Calculated properties

crystal & symmetry & theory & result \\
\hline
CsScO2 & Fd-3m, cubic & HSE06 & calculated direct band gap 4.39 eV \\
Li2GeF6 & P42/mnm & HSE06 & calculated direct band gap 8.86 eV \\
barium zinc niobate & P-3m1, trigonal & HSE06 & calculated direct band gap 4.57 eV; calculated energy gap including spin-orbit interaction 4.33 eV \\
YPdSb & F-43m, cubic & HSE06+D3 & calculated direct band gap 1.44 eV; density 7.85 g/cm³; signed distance to the hull of all other phases (positive above) -137 meV per atom \\
scandium oxyiodide & P4/nmm, tetragonal & HSE06 & calculated direct band gap 3.77 eV \\
KTlO2 & R-3m & HSE06 & calculated direct band gap 2.20 eV \\